First-principles data

Al2 Ca4 Mg1 O14 Si3 (space group No. 1) by HSE06 => computed band gap 6.05 eV